time-dependent r²SCAN gives ferroelectric lithium metaniobate a main peak of electron energy loss by TDDFT of 25.1 eV. time-dependent LDA predicts that Cl1 H1 Yb1 (P4/nmm) has a main peak of electron energy loss by TDDFT of 18.7 eV. time-dependent r²SCAN predicts that Cl2 Li4 S1 (R-3m) has a main peak of electron energy loss by TDDFT of 18.3 eV. time-dependent LDA gives B2 Mo1 V1 (Amm2) a main peak of electron energy loss by TDDFT of 25.2 eV. time-dependent LDA predicts that lithium aluminium chloride (LiAlCl4) (Pc) has a main peak of electron energy loss by TDDFT of 19.6 eV. time-dependent LDA gives α-sodium aluminum dioxide (R-3m) a main peak of electron energy loss by TDDFT of 23.5 eV. time-dependent LDA gives B1 Mo1 Rh1 (Pnma) a main peak of electron energy loss by TDDFT of 27.2 eV. time-dependent LDA predicts that delafossite silver aluminium oxide (R-3m) has a main peak of electron energy loss by TDDFT of 24.4 eV. time-dependent r²SCAN gives scheelite-type BaWO4 (I41/a) a main peak of electron energy loss by TDDFT of 26.6 eV. time-dependent LDA predicts that UBC (Cmcm) has a main peak of electron energy loss by TDDFT of 34.0 eV. time-dependent LDA gives rhombohedral lanthanum aluminium oxide (R-3c) a main peak of electron energy loss by TDDFT of 31.0 eV. time-dependent r²SCAN predicts that cubic perovskite ScRh3B has a main peak of electron energy loss by TDDFT of 24.3 eV.